Calculated properties

[r2SCAN+rVV10] one Cr atom on free-standing pristine graphene, at 4% biaxial tension, at the site with the largest binding energy: atom–sheet distance, measured from the sheet's mid-plane = 2.01 Å, Bader charge of Cr = 0.51 e, minimum Cr–C separation = 2.50 Å
[r2SCAN+rVV10] one B atom on free-standing monolayer 1H-MoS2 with two S vacancies, one in each face and as close as they can be, where it lands: distance along the surface normal from the sheet mid-plane = 0.83 Å, Bader charge on B = -0.50 e, atomic magnetic moment of B, integrated over the PAW sphere = 0.06 Bohr magnetons, shortest guest–sheet B–Mo distance = 2.02 Å, largest sheet-atom displacement = 0.26 Å, net magnetic moment = 1 Bohr magnetons
[r2SCAN+rVV10] one Ir atom on substrate-free graphene with a hexagonal six-atom vacancy whose 6 undercoordinated edge atoms are exchanged for O, at the energy maximum along the penetration reaction coordinate: atom–sheet distance, measured from the sheet's mid-plane = 1.91 Å, Bader charge of Ir = 0.25 e, site-projected moment of Ir (Hirshfeld scheme) = 2.12 Bohr magnetons, minimum Ir–C separation = 1.92 Å, deformation energy of the sheet = 2.29 eV
[r2SCAN+rVV10] single Mn atom on unsupported pristine trigonal-prismatic (1H) monolayer WSe2 at 4% equibiaxial tensile strain, at the energy maximum along the penetration reaction coordinate: atom–sheet distance, measured from the sheet's mid-plane = 2.04 Å, Bader charge of Mn = 0.81 e, site-projected moment of Mn (Hirshfeld scheme) = 3.89 Bohr magnetons, total spin magnetic moment = 3 Bohr magnetons, minimum Mn–Se separation = 2.25 Å, minimum Mn–W separation = 2.50 Å
[r2SCAN+rVV10] one W atom on free-standing monolayer 1T-PtSe2 with two Se vacancies, one in each face and as close as they can be, at its deepest site (remark: a lower state that displaces an atom of the sheet isn't counted): atom–sheet distance, measured from the sheet's mid-plane = 0.46 Å, Bader charge of W = 1.36 e, site-projected moment of W (Hirshfeld scheme) = 0.59 Bohr magnetons, total spin magnetic moment = 0.0 Bohr magnetons, minimum W–Pt separation = 2.38 Å, minimum W–Se separation = 2.42 Å
[r2SCAN+rVV10] one Si atom on free-standing graphene with a trivacancy, as landed (remark: bonds of the sheet break open): distance along the surface normal from the sheet mid-plane = 0.10 Å, Bader charge on Si = 2.46 e, atomic magnetic moment of Si, integrated over the PAW sphere = 0.00 Bohr magnetons, shortest guest–sheet Si–C distance = 1.73 Å, largest sheet-atom displacement = 0.49 Å, net magnetic moment = 0.00 Bohr magnetons
[r2SCAN+rVV10] single Cr atom on unsupported pristine trigonal-prismatic (1H) monolayer WSe2 at 6% equibiaxial tensile strain, adsorbed state, relaxed (remark: this method missed its lab check): atom–sheet distance, measured from the sheet's mid-plane = 2.92 Å
[r2SCAN+rVV10] one Zr atom on free-standing monolayer 1H-MoS2 with O in place of both S atoms of one column, where it lands (remark: this method missed its lab check): atom–sheet distance, measured from the sheet's mid-plane = 2.38 Å
[r2SCAN+rVV10] one Ne atom on free-standing graphene with a divacancy whose 4 rim atoms each carry one H, activated complex for permeation: distance along the surface normal from the sheet mid-plane = 0.00 Å, lateral separation from the defect centre = 0.00 Å, Bader charge on Ne = -0.05 e, shortest guest–sheet Ne–C distance = 2.25 Å, shortest guest–sheet Ne–H distance = 1.91 Å, opening enlargement, mean lateral displacement of the nearest C atoms away from the guest = 0.09 Å
[r2SCAN+rVV10] one Pb atom on free-standing monolayer 1H-MoTe2 with one Mo vacancy, at the transition state for passing through: atom–sheet distance, measured from the sheet's mid-plane = 2.01 Å, Bader charge of Pb = 0.53 e, site-projected moment of Pb (Hirshfeld scheme) = 0.07 Bohr magnetons, total spin magnetic moment = 0.0 Bohr magnetons, minimum Pb–Te separation = 2.75 Å, deformation energy of the sheet = 1.96 eV
[r2SCAN+rVV10] single V atom on unsupported 1H-phase MoTe2 monolayer with one Mo atom removed, at the energy maximum along the penetration reaction coordinate: atom–sheet distance, measured from the sheet's mid-plane = 3.16 Å, Bader charge of V = 0.95 e, site-projected moment of V (Hirshfeld scheme) = 2.96 Bohr magnetons, total spin magnetic moment = 5 Bohr magnetons, minimum V–Te separation = 2.55 Å, deformation energy of the sheet = 0.77 eV
[r2SCAN+rVV10] single Sc atom on freestanding 1H-MoSe2 monolayer with two adjacent Se column vacancies (four Se atoms missing), at the energy maximum along the penetration reaction coordinate: atom–sheet distance, measured from the sheet's mid-plane = 0.65 Å, Bader charge of Sc = 1.47 e, site-projected moment of Sc (Hirshfeld scheme) = 0.22 Bohr magnetons, total spin magnetic moment = 1 Bohr magnetons, minimum Sc–Mo separation = 2.53 Å, minimum Sc–Se separation = 2.59 Å